We ran r2SCAN+rVV10 with HSE06 band edges on Im-3m Ra(100)/I41/a CaZnF4(001) (remark: this method failed a lab check: a barrier's change between two metals on one substrate) and found that its n-type SBH is 0.62 eV and its p-type SBH is 7.20 eV.
We ran r2SCAN with HSE06 band edges on a Ti/AlN(000-1) Schottky junction (remark: this method failed its lab check) and found that its n-type SBH is 0.57 eV and its p-type SBH is 5.04 eV.
We ran r2SCAN with HSE06 band edges on YB2 on Si(110) (remark: this method failed its lab check) and found that its n-type SBH is 0.45 eV and its p-type SBH is 0.67 eV.
We ran r2SCAN+rVV10 with HSE06 band edges on Pb(111) on SiO2(001) (α-cristobalite structure) and found that its n-type SBH is 3.34 eV.
When a Zr2Ga/BAs(001) Schottky junction is calculated with r2SCAN with HSE06 band edges (remark: this method failed its lab check), the n-type SBH is 1.30 eV and the p-type SBH is 0.46 eV.
When orthorhombic perovskite-type CaSnO3(001) covered by Ni(111) is calculated with r2SCAN+rVV10 with HSE06 band edges, the n-type SBH is 0.61 eV.
When P63/mmc Ti(10-10) on P212121 BaSiO3(001) is calculated with r2SCAN+rVV10 with HSE06 band edges (remark: this method failed a lab check: a barrier's change between two metals on one substrate), the n-type SBH is 0.34 eV and the p-type SBH is 6.12 eV.
We ran r2SCAN+rVV10 with HSE06 band edges on Au(111) on PbWO4(001) (scheelite structure) and found that its n-type SBH is 1.76 eV.
When a VSb2/GaAs(001) Schottky junction is calculated with r2SCAN with HSE06 band edges (remark: this method failed its lab check), the n-type SBH is 0.84 eV and the p-type SBH is 0.38 eV.
When a TiSi2/InAlAs2(001) Schottky junction is calculated with r2SCAN with HSE06 band edges (remark: this method failed a lab check: a barrier's change between two contacts on one III–V crystal; this method failed a lab check: a barrier's change between two nitrides or other such compounds on Si or Ge), the n-type SBH is 0.54 eV and the p-type SBH is 0.82 eV.
We ran r2SCAN+rVV10 with HSE06 band edges on Fm-3m Co2FeAl(110)/Pm-3m SrTiO3(110) (remark: this method failed a lab check: a barrier's change between two metals on one substrate) and found that its n-type SBH is 0.20 eV and its p-type SBH is 3.14 eV.
We ran r2SCAN+rVV10 with HSE06 band edges on a ZrSiS contact to ML h-BN and found that its n-type SBH is 3.655 eV and its p-type SBH is 1.966 eV.
When Fm-3m InTe(100)/P4/nmm LaOF(001) is calculated with r2SCAN+rVV10 with HSE06 band edges (remark: this method failed a lab check: a barrier's change between two metals on one substrate), the n-type SBH is 3.48 eV and the p-type SBH is 2.91 eV.
We ran r2SCAN+rVV10 with HSE06 band edges on Fm-3m TiN(100)/Fd-3m MgAl2O4(100) (remark: this method failed a lab check: a barrier's change between two metals on one substrate) and found that its n-type SBH is 2.55 eV and its p-type SBH is 4.72 eV.
When I4/mmm TaNi2(001)/P-3m1 CaMg2N2(0001) is calculated with r2SCAN+rVV10 with HSE06 band edges (remark: this method failed a lab check: a barrier's change between two metals on one substrate), the n-type SBH is 1.76 eV and the p-type SBH is 1.55 eV.
We ran r2SCAN+rVV10 with HSE06 band edges on Fm-3m Co(100)/P63mc AlN(10-10) (remark: this method failed a lab check: a barrier's change between two metals on one substrate) and found that its n-type SBH is 2.91 eV and its p-type SBH is 2.74 eV.